r²SCAN+rVV10 with HSE06 band edges predicts that the MoSi2(001)/PrScO3(001) contact (remark: this method failed a lab check: a barrier's change between two metals on one substrate; 4f levels left out) has an electron barrier of 1.96 eV and a hole barrier of 4.11 eV.

r²SCAN+rVV10 with HSE06 band edges predicts that the Au(110)/CuGaTe2(110) contact (remark: this method failed a lab check: a barrier's change between two metals on one substrate) has an electron barrier of 0.843 eV and a hole barrier of 0.357 eV.

r²SCAN+rVV10 with HSE06 band edges gives the ZrB2(10-11)/ZnSe(110) contact (remark: this method failed a lab check: a barrier's change between two metals on one substrate) an electron barrier of 0.443 eV and a hole barrier of 1.90 eV.

r²SCAN+rVV10 with HSE06 band edges predicts that I41/amd YSi2(001) on Cmcm BaPdS2(010) (remark: this method failed a lab check: a barrier's change between two metals on one substrate) has an electron barrier of 0.0940 eV and a hole barrier of 1.11 eV.

r²SCAN+rVV10 with HSE06 band edges gives P63/mmc C(0001) on Fm-3m HfO2(111) (remark: this method failed a lab check: a barrier's change between two metals on one substrate) an electron barrier of 1.83 eV and a hole barrier of 3.60 eV. In experiments on the interface of C with HfO2, the conduction band offset is 2.7 eV (in size, 120 C ALD film on H-terminated diamond) and the valence band offset is 2.6 eV (C's edge is the higher, 120 C ALD film on H-terminated diamond).

r²SCAN+rVV10 with HSE06 band edges predicts that the Fe(110)/BeP2(11-1) contact (remark: this method failed a lab check: a barrier's change between two metals on one substrate) has an electron barrier of 0.953 eV and a hole barrier of 0.595 eV.

r²SCAN+rVV10 with HSE06 band edges predicts that Immm Ti3B4(001) on R-3m RbLaO2(10-14), fit 2 (remark: this method failed a lab check: a barrier's change between two metals on one substrate) has an electron barrier of 0.511 eV and a hole barrier of 4.23 eV.

r²SCAN with hybrid band edges gives amorphous B0.5Hf0.5O1.27N0.32 on GaN (remark: a learned potential made the glass; this method failed a lab check: barrier for electrons) an electron barrier of 2.22 eV.

r²SCAN+rVV10 with HSE06 band edges gives the In(101)/CrN(100) contact (remark: this method failed a lab check: a barrier's change between two metals on one substrate) an electron barrier of 0.535 eV and a hole barrier of 1.08 eV.

r²SCAN+rVV10 with HSE06 band edges gives P63/mmc Nb2AlC(0001) on F-43m GaP(110) (remark: this method failed a lab check: a barrier's change between two metals on one substrate) an electron barrier of 1.00 eV and a hole barrier of 1.21 eV.

r²SCAN+rVV10 with HSE06 band edges predicts that Fm-3m Cu(111) on Pnma YCuS2(001) (remark: this method failed a lab check: a barrier's change between two metals on one substrate) has an electron barrier of 0.538 eV and a hole barrier of 2.11 eV.

r²SCAN+rVV10 with HSE06 band edges predicts that Ag(111) on Sr-ended SrSnO3(010) (orthorhombic perovskite structure) has an electron barrier of 1.03 eV.

r²SCAN+rVV10 with HSE06 band edges predicts that the NbIr(110)/Zn2SnO4(001) [spinel (100)] contact (remark: this method failed a lab check: a barrier's change between two metals on one substrate) has an electron barrier of -0.0392 eV and a hole barrier of 2.85 eV.

r²SCAN+rVV10 with HSE06 band edges gives the WSi2(110)/Bi2GeO5(100) contact (remark: this method failed a lab check: a barrier's change between two metals on one substrate) an electron barrier of 0.413 eV and a hole barrier of 3.12 eV.

r²SCAN+rVV10 with HSE06 band edges gives the Al(100)/SrWO4(001) contact (remark: this method failed a lab check: a barrier's change between two metals on one substrate) an electron barrier of 0.569 eV and a hole barrier of 5.38 eV.

r²SCAN with HSE06 band edges predicts that Ca on AlAs(110) (remark: this method failed a lab check: a barrier's change between two contacts on one III–V crystal; this method failed a lab check: a barrier's change between two nitrides or other such compounds on Si or Ge) has an electron barrier of 0.474 eV and a hole barrier of 1.52 eV.